| Crystal | Space group | Case | Functional | Remark | Result |
|---|---|---|---|---|---|
| wurtzite GaN co-doped with Sr (8.33% of cation sites) and Ti (8.33% of cation sites) | - | cell and ions relaxed to zero stress, single Ga$_{40}$Sr$_4$Ti$_4$N$_{48}$ SQS cell | DFT (LDA) | not checked against measurements | kt² 2.2 % |
| clean amorphous Al$_2$O$_3$ | - | Ti atom (in Cl3Ti; bonded to 3 Cl, and to 2 O of the surface) of reacted TiCl4 (split into Cl3Ti (on Al and O) and Cl (on Al)), adsorption density 0.90 nm⁻² | r2SCAN ΔSCF on r2SCAN+rVV10 geometries | not checked against measurements; one small patch, and a learned potential made the glass; other products may be lower; less sure for a transition metal in a compound | initial-state contribution to the titanium 2p3/2 chemical shift from titanium with 4 bonded chlorine neighbours in TiCl$_4$ vapour 0.40 eV |
| gas-phase formation of Ga(CH$_3$)$_2$Cl and CH$_4$ from Ga(CH$_3$)$_3$ and HCl by protonolysis | - | - | transition-state theory with Eckart tunneling on r2SCAN-D4//ωB97X-D3(BJ) | the same calculation in ωB97M-V missed its lab check on rates | base-10 logarithm of the limiting high-pressure rate constant k$_∞$ in cm³ molecule⁻¹ s⁻¹ at 100 °C -12.8; base-10 logarithm of the limiting high-pressure rate constant k$_∞$ in cm³ molecule⁻¹ s⁻¹ at 200 °C -12.8; base-10 logarithm of the limiting high-pressure rate constant k$_∞$ in cm³ molecule⁻¹ s⁻¹ at 300 °C -12.8; base-10 logarithm of the limiting high-pressure rate constant k$_∞$ in cm³ molecule⁻¹ s⁻¹ at 400 °C -12.7 |
| N-doped monoclinic Hf$_{0.5}$Zr$_{0.5}$O$_2$ (P21/c) with N on 6.25% of anion sites and charge-compensating vacancies on 3.12% of O sites | - | cell and ions relaxed to zero stress, single Hf$_{16}$Zr$_{16}$O$_{58}$N$_4$ SQS cell | DFT (LDA) | - | mean strain-clamped static permittivity, electronic plus ionic 18.2; smallest principal static relative permittivity, strain-clamped 15.7; middle principal static relative permittivity at fixed strain 19.1; largest principal static relative permittivity ε^S 19.6 |
| H2 adsorbed on Si(100)-(2×1), with one H on each dimer atom | - | coverage 0.85 per nm², intact | r2SCAN+rVV10 | - | minimum non-bonding H···H separation, adsorbate to surface 2.54 Å; maximum change in H–H bond length upon adsorption 0.002 Å |
| the reaction Me-amd* + CH3OH* → HMe-amd* + CH3O* on Ir(111) | - | HMe-amd: N,N'-dimethylacetamidine, Me-amd: N,N'-dimethylacetamidinate | r2SCAN+rVV10//rev-vdW-DF2 | the same calculation in rev-vdW-DF2 missed its lab check | E$_{act}$ vs. separately adsorbed reactants 0.36 eV |
| amorphous Ga$_2$O$_3$ (a-Ga$_2$O$_3$) | - | O atom (neighbours Ga at 1.82 Å (which has 4 O), Ga at 1.92 Å (5 O), Ga at 1.93 Å (6 O); 2.81 Å from the defect) at an O vacancy (charge +1; the missing O was bonded to 3 Ga; nearest metals Ga at 1.9 Å, Ga at 2.0 Å, Ga at 2.2 Å, Ga at 3.1 Å and Ga at 3.3 Å) | DFT (r2SCAN) | not checked against measurements; a learned potential made the glass; this form is never the stable one in HSE06 | isotropic ¹⁷O hyperfine constant a$_{iso}$ -43.5 MHz; principal ¹⁷O hyperfine coupling constant of smallest magnitude -34.3 MHz; intermediate-magnitude ¹⁷O A-tensor principal component -34.9 MHz; largest-magnitude principal value of the ¹⁷O hyperfine tensor -61.4 MHz |
| the reaction Co(CH2CHCH2)(CO)3* → Co(CO)3* + CH2CHCH2* on Si-terminated CoSi2(111) | - | - | RPBE//rev-vdW-DF2 | an adsorbed state has a lower form, perhaps behind a barrier; DFT didn't follow the whole path; the reactant is unbound in this method, so this means little | E$_{TS}$ − E$_{IS}$, with the adsorbed reactant as initial state 1.08 eV |
| oxygen vacancy near the GeO$_2$/Ge(001) interface | - | a-GeO$_2$ side, 4.9 Å from interface 2, site with 2 Ge nearest neighbors | hybrid DFT (HSE06) | one site in one model; one charge is only metastable; this method missed its lab check; includes rebonding | mass-weighted distortion ΔQ (0/-2) 14.3 amu^½ Å |
| free-standing (110) slab of tetragonal (P42/nmc) HfO$_2$ with 4 cation layers | - | Miller indices referred to a 3.6 × 3.6 × 5.2 Å cell, clean surface, symmetry-constrained | r2SCAN+rVV10 | not checked against measurements; keeps its phase only while its symmetry is held | layer-resolved ECoN averaged over both slab faces, cation layer 1 from the surface 5.0; layer-resolved ECoN averaged over both slab faces, cation layer 2 from the surface 6.2 |
| intermetallic NbSn$_2$ | Fddd | r2SCAN-relaxed structure, a < b < c | LAK | - | specific Sharvin conductance, (111) plane 0.370 ×10¹⁵ S/m² |
| bare Pt(111) | - | reaction [C2H5O]* + Ru(tmm)(CO)3 → [C2H5O]Ru(tmm)(CO)2* + CO (Ru(tmm)(CO)3 = tricarbonyl(trimethylenemethane)ruthenium) at a full inhibitor layer of ethanol (bound by EtOH → C2H5O* + ½ H2; 4.2 per nm²), less one molecule per cell,, 1.67 nm² cell | r2SCAN+rVV10 | - | transition-state Ru–O distance (reacting atoms) 2.29 Å; transition-state Ru–C distance (reacting atoms) 2.83 Å |